Simulation summary

alpha-tin (Fd3̄m), +1.2% biaxial strain in the (001) plane | r²SCAN | mass per unit volume: 5.497 g/cm^3 | ⟨d_NN⟩: 2.856 Å | min. Sn–1NN distance: 2.856 Å | first-shell Sn bond distance (max.): 2.856 Å | out-of-plane strain ε_⊥ for the (001) orientation: -1.136 %; vs expt.: unstrained Sn (gray, Fd-3m): density = 5.76 g/cm³